Calculated properties

Q: What does DFT (r2SCAN) give for KPtGe (space group P213)?
A: The magnetic moment per atom is 0.0 μB per atom.

Task: estimate the r²SCAN+rVV10 result for Cs2LiScBr6 (space group P-3m1).
Answer: magnetic moment per atom 0.0 μB per atom

Q: What does r²SCAN+U give for Li7Mn3O3F7 (space group P4/mmm) (remark: the magnetic order is undecided)?
A: The magnetic moment per atom is 0.0 μB per atom.

Q: What does r²SCAN+U give for CrVO4-type InPO4 (space group Cmcm)?
A: The magnetic moment per atom is 0.0 μB per atom.

Q: What does DFT (r2SCAN) give for Ag2ZnCl4 (space group P21/m)?
A: The magnetic moment per atom is 0.0 μB per atom.

Q: What does hybrid DFT (HSE06) give for KLuO2 (space group R-3m)?
A: The magnetic moment per atom is 0.0 μB per atom.

Task: estimate the DFT (PBE) result for CuPtF6 (space group P-1).
Answer: magnetic moment per atom 0.1 μB per atom

Q: What does DFT (r2SCAN) give for LiNbN2 (space group P21/m)?
A: The magnetic moment per atom is 0.0 μB per atom.